Calculated properties

DD-PBE0 on HSE06 geometries run on wurtzite AlN (space group P63mc), Si on Al's site next to interstitial N, charge -1, spin 1/2, about C1 symmetry, nucleus: Al with 4 N at 1.86 to 1.90 Å, 4.98 Å from the atom with the most spin (remark: this charge is never the stable one) finished: ²⁷Al quadrupolar coupling constant = 2.83 MHz, atomic spin population (Voronoi partitioning) = 0.007 electrons
PBEsol on HSE06 geometries run on corundum (Al2O3), gallium–germanium defect pair (Ga(Al)–Ge(Al)), charge 0, spin 1/2, about C3 symmetry, nucleus: Al with 6 O at 1.84 to 1.98 Å, 3.59 Å from the atom with the most spin, mean of 3 alike (remark: this charge is never the stable one) finished: ²⁷Al quadrupolar coupling constant = 2.26 MHz, atomic spin population (Voronoi partitioning) = 0.003 electrons